Simulation summary

Compound & Symmetry & Functional & Result \\
\hline
tetragonal AlInCu$_2$Ni$_2$Ti$_2$ & P$\bar{4}$m2 & GGA-PBEsol & C33 198.0 GPa; C44 97.25 GPa; Poisson's ratio (Voigt–Reuss–Hill average) 0.327; polycrystalline longitudinal sound velocity 5.682 km/s; polycrystalline shear wave velocity 2.880 km/s; elastic-constant Debye temperature T$_D$ 404.1 K \\
tetragonal SnCd$_2$GeAs$_4$ & I$\bar{4}$2m & GGA-PBEsol & C33 82.67 GPa; C44 31.99 GPa; Poisson's ratio (Voigt–Reuss–Hill average) 0.320; polycrystalline longitudinal sound velocity 3.971 km/s; polycrystalline shear wave velocity 2.043 km/s; elastic-constant Debye temperature T$_D$ 228.6 K \\
LuInN2 & I41/amd & GGA-PBEsol & C33 319.7 GPa; C44 124.0 GPa; Poisson's ratio (Voigt–Reuss–Hill average) 0.248; polycrystalline longitudinal sound velocity 5.643 km/s; polycrystalline shear wave velocity 3.268 km/s; elastic-constant Debye temperature T$_D$ 459.9 K \\
trigonal Al$_3$CuNiPt & P3m1 & GGA-PBEsol & C33 307.4 GPa; C44 53.76 GPa; direction-averaged ω$_p$ 6.002 eV; Drude ħω_p (ab-plane component) 6.417 eV; Drude plasma frequency for light polarized along c 5.071 eV; orientationally averaged ρλ figure of merit 12.07 10⁻¹⁶ Ω m² \\
rhombohedral MoHf$_4$ & R$\bar{3}$m & GGA-PBEsol & C33 243.3 GPa; C44 39.75 GPa; direction-averaged ω$_p$ 3.736 eV; Drude ħω_p (ab-plane component) 3.632 eV; Drude plasma frequency for light polarized along c 3.935 eV; orientationally averaged ρλ figure of merit 14.11 10⁻¹⁶ Ω m² \\
hexagonal SnRh$_2$Mg$_4$Ge & P$\bar{6}$m2 & GGA-PBEsol & C33 126.1 GPa; C44 45.99 GPa; Poisson's ratio (Voigt–Reuss–Hill average) 0.285; polycrystalline longitudinal sound velocity 5.231 km/s; polycrystalline shear wave velocity 2.869 km/s; elastic-constant Debye temperature T$_D$ 362.7 K \\
SrMgAu2Si2 & P-3m1 & GGA-PBEsol & C33 87.64 GPa; C44 33.83 GPa; direction-averaged ω$_p$ 4.649 eV; Drude ħω_p (ab-plane component) 4.867 eV; Drude plasma frequency for light polarized along c 4.181 eV; orientationally averaged ρλ figure of merit 16.25 10⁻¹⁶ Ω m² \\
tetragonal Zn$_2$CuCd & P4/mmm & GGA-PBEsol & C33 96.52 GPa; C44 40.07 GPa; direction-averaged ω$_p$ 8.307 eV; Drude ħω_p (ab-plane component) 8.526 eV; Drude plasma frequency for light polarized along c 7.849 eV; orientationally averaged ρλ figure of merit 10.71 10⁻¹⁶ Ω m² \\
tetragonal CdLa$_2$O$_2$ & I4/mmm & HSE & C33 61.11 GPa; C44 13.46 GPa; Poisson's ratio (Voigt–Reuss–Hill average) 0.305; polycrystalline longitudinal sound velocity 3.786 km/s; polycrystalline shear wave velocity 2.004 km/s; elastic-constant Debye temperature T$_D$ 234.5 K \\
tetragonal PtLaSb & I4$_1$md & GGA-PBEsol & C33 185.3 GPa; C44 12.30 GPa; direction-averaged ω$_p$ 2.614 eV; Drude ħω_p (ab-plane component) 2.831 eV; Drude plasma frequency for light polarized along c 2.113 eV; orientationally averaged ρλ figure of merit 25.89 10⁻¹⁶ Ω m² \\
hexagonal Hf$_2$GeN & P6$_3$/mmc & HSE & C33 308.6 GPa; C44 136.9 GPa; Poisson's ratio (Voigt–Reuss–Hill average) 0.278; polycrystalline longitudinal sound velocity 5.042 km/s; polycrystalline shear wave velocity 2.795 km/s; elastic-constant Debye temperature T$_D$ 374.5 K \\
rhombohedral AuSr$_2$O$_2$Br & R$\bar{3}$m & GGA-PBEsol & C33 84.14 GPa; C44 14.28 GPa; Poisson's ratio (Voigt–Reuss–Hill average) 0.346; polycrystalline longitudinal sound velocity 3.586 km/s; polycrystalline shear wave velocity 1.738 km/s; elastic-constant Debye temperature T$_D$ 205.8 K \\
tetragonal PdRuP & P4/nmm & GGA-PBEsol & C33 284.9 GPa; C44 8.88 GPa; direction-averaged ω$_p$ 4.319 eV; Drude ħω_p (ab-plane component) 4.536 eV; Drude plasma frequency for light polarized along c 3.848 eV; orientationally averaged ρλ figure of merit 10.11 10⁻¹⁶ Ω m² \\
hexagonal TiTa$_2$N$_3$ & P$\bar{6}$2c & GGA-PBEsol & C33 658.4 GPa; C44 177.9 GPa; Poisson's ratio (Voigt–Reuss–Hill average) 0.249; polycrystalline longitudinal sound velocity 6.852 km/s; polycrystalline shear wave velocity 3.963 km/s; elastic-constant Debye temperature T$_D$ 591.5 K \\
hexagonal GaHf$_2$C & P6$_3$/mmc & GGA-PBEsol & C33 263.8 GPa; C44 104.2 GPa; Poisson's ratio (Voigt–Reuss–Hill average) 0.208; polycrystalline longitudinal sound velocity 5.069 km/s; polycrystalline shear wave velocity 3.078 km/s; elastic-constant Debye temperature T$_D$ 402.6 K \\
BaInN & P4/nmm & HSE & C33 133.7 GPa; C44 24.52 GPa; Poisson's ratio (Voigt–Reuss–Hill average) 0.288; polycrystalline longitudinal sound velocity 3.706 km/s; polycrystalline shear wave velocity 2.022 km/s; elastic-constant Debye temperature T$_D$ 233.0 K \\
Sn2Se3 & R-3m & optB88-vdW & C33 39.17 GPa; C44 3.76 GPa; Poisson's ratio (Voigt–Reuss–Hill average) 0.378 \\
tetragonal PbHf$_4$SiAs$_6$ & I$\bar{4}$2m & r²SCAN & C33 219.5 GPa; C44 19.40 GPa; Poisson's ratio (Voigt–Reuss–Hill average) 0.332; polycrystalline longitudinal sound velocity 4.155 km/s; polycrystalline shear wave velocity 2.082 km/s; elastic-constant Debye temperature T$_D$ 258.2 K \\
tetragonal GaRhCa$_2$N & P4/mmm & GGA-PBEsol & C33 313.6 GPa; C44 45.76 GPa; Poisson's ratio (Voigt–Reuss–Hill average) 0.272; polycrystalline longitudinal sound velocity 5.401 km/s; polycrystalline shear wave velocity 3.021 km/s; elastic-constant Debye temperature T$_D$ 379.4 K \\
rhombohedral Sn$_3$Si$_4$Ge$_7$ & R3m & GGA-PBEsol & C33 137.9 GPa; C44 37.13 GPa; Poisson's ratio (Voigt–Reuss–Hill average) 0.242; Vickers hardness H$_V$ from an empirical formula 6.066 GPa; polycrystalline longitudinal sound velocity 4.974 km/s; polycrystalline shear wave velocity 2.900 km/s \\
tetragonal CuLa$_2$CaBa & P4/mmm & GGA-PBEsol & C33 51.49 GPa; C44 13.27 GPa; direction-averaged ω$_p$ 2.594 eV; Drude ħω_p (ab-plane component) 2.427 eV; Drude plasma frequency for light polarized along c 2.899 eV; orientationally averaged ρλ figure of merit 21.46 10⁻¹⁶ Ω m² \\
AgNiSn & P42/mmc & GGA-PBEsol & C33 186.5 GPa; C44 45.15 GPa; Poisson's ratio (Voigt–Reuss–Hill average) 0.344; polycrystalline longitudinal sound velocity 4.283 km/s; polycrystalline shear wave velocity 2.088 km/s; elastic-constant Debye temperature T$_D$ 267.6 K \\
tetragonal ZnBa$_4$ & I4/mmm & HSE & C33 14.95 GPa; C44 6.65 GPa; Poisson's ratio (Voigt–Reuss–Hill average) 0.239; polycrystalline longitudinal sound velocity 2.260 km/s; polycrystalline shear wave velocity 1.323 km/s; elastic-constant Debye temperature T$_D$ 115.7 K \\
rhombohedral BaAg$_2$GeCl$_6$ & R3 & GGA-PBEsol & C33 33.89 GPa; C44 6.11 GPa; Poisson's ratio (Voigt–Reuss–Hill average) 0.423; polycrystalline longitudinal sound velocity 2.987 km/s; polycrystalline shear wave velocity 1.091 km/s; elastic-constant Debye temperature T$_D$ 123.9 K \\
tetragonal PdNbTa & P4/nmm & GGA-PBEsol & C33 302.9 GPa; C44 67.94 GPa; direction-averaged ω$_p$ 4.948 eV; Drude ħω_p (ab-plane component) 5.430 eV; Drude plasma frequency for light polarized along c 3.803 eV; orientationally averaged ρλ figure of merit 10.05 10⁻¹⁶ Ω m² \\
ZnPSe3 & R-3 & rVV10 & C33 35.36 GPa; C44 7.11 GPa; maximum phonon frequency at Γ (simulation cell) 434.3 cm⁻¹; Poisson's ratio (Voigt–Reuss–Hill average) 0.296 \\
rhombohedral AlZn$_2$Y$_4$Mg & R$\bar{3}$m & GGA-PBEsol & C33 126.3 GPa; C44 26.83 GPa; Poisson's ratio (Voigt–Reuss–Hill average) 0.276; polycrystalline longitudinal sound velocity 4.577 km/s; polycrystalline shear wave velocity 2.547 km/s; elastic-constant Debye temperature T$_D$ 296.0 K \\
VW2N3 & R32 & GGA-PBEsol & C33 855.1 GPa; C44 199.9 GPa; direction-averaged ω$_p$ 6.322 eV; Drude ħω_p (ab-plane component) 6.089 eV; Drude plasma frequency for light polarized along c 6.763 eV; orientationally averaged ρλ figure of merit 6.744 10⁻¹⁶ Ω m² \\
Sc3RuAl3Sn2 & P-62m & GGA-PBEsol & C33 162.4 GPa; C44 77.06 GPa; Poisson's ratio (Voigt–Reuss–Hill average) 0.244; polycrystalline longitudinal sound velocity 5.639 km/s; polycrystalline shear wave velocity 3.280 km/s; elastic-constant Debye temperature T$_D$ 405.0 K \\
TaV3In2C2 & P3m1 & GGA-PBEsol & C33 290.9 GPa; C44 117.0 GPa; Poisson's ratio (Voigt–Reuss–Hill average) 0.235; polycrystalline longitudinal sound velocity 5.992 km/s; polycrystalline shear wave velocity 3.527 km/s; elastic-constant Debye temperature T$_D$ 487.8 K \\
CaCu2SiP & I4mm & GGA-PBEsol & C33 211.2 GPa; C44 82.58 GPa; direction-averaged ω$_p$ 4.688 eV; Drude ħω_p (ab-plane component) 4.863 eV; Drude plasma frequency for light polarized along c 4.317 eV; orientationally averaged ρλ figure of merit 18.07 10⁻¹⁶ Ω m² \\
tetragonal Bi$_3$O$_4$Br & P4/mmm & LDA & C33 84.68 GPa; C44 28.70 GPa; Poisson's ratio (Voigt–Reuss–Hill average) 0.282; polycrystalline longitudinal sound velocity 3.701 km/s; polycrystalline shear wave velocity 2.039 km/s; elastic-constant Debye temperature T$_D$ 262.2 K \\